Calculated properties

gaseous MoF5(hmds), name: (bis(trimethylsilyl)amido)pentafluoromolybdenum by G0W0@ωB97X-D3(BJ)//ωB97X-D3(BJ) (remark: not checked against measurements) -> binding energy of the occupied level numbered 31 from the HOMO, degenerate sets counted once 23.4 eV, binding energy of the occupied level numbered 32 from the HOMO, degenerate sets counted once 23.5 eV, binding energy of the occupied level numbered 33 from the HOMO, degenerate sets counted once 25.8 eV, binding energy of the occupied level numbered 34 from the HOMO, degenerate sets counted once 35.1 eV, binding energy of the occupied level numbered 35 from the HOMO, degenerate sets counted once 36.1 eV
gaseous Fe(acac)2, name: bis(acetylacetonato)iron by G0W0@ωB97X-D3(BJ)//ωB97X-D3(BJ) (remark: not checked against measurements) -> binding energy of the occupied level numbered 31 from the HOMO, degenerate sets counted once 16.3 eV, binding energy of the occupied level numbered 32 from the HOMO, degenerate sets counted once 16.6 eV, binding energy of the occupied level numbered 33 from the HOMO, degenerate sets counted once 17.5 eV, binding energy of the occupied level numbered 34 from the HOMO, degenerate sets counted once 17.8 eV, binding energy of the occupied level numbered 35 from the HOMO, degenerate sets counted once 19.2 eV, binding energy of the occupied level numbered 36 from the HOMO, degenerate sets counted once 22.5 eV
gaseous Co(acac)2, name: bis(acetylacetonato)cobalt by G0W0@ωB97X-D3(BJ)//ωB97X-D3(BJ) (remark: not checked against measurements) -> binding energy of the occupied level numbered 31 from the HOMO, degenerate sets counted once 16.1 eV, binding energy of the occupied level numbered 32 from the HOMO, degenerate sets counted once 16.2 eV, binding energy of the occupied level numbered 33 from the HOMO, degenerate sets counted once 16.4 eV, binding energy of the occupied level numbered 34 from the HOMO, degenerate sets counted once 16.6 eV, binding energy of the occupied level numbered 35 from the HOMO, degenerate sets counted once 17.4 eV, binding energy of the occupied level numbered 36 from the HOMO, degenerate sets counted once 17.6 eV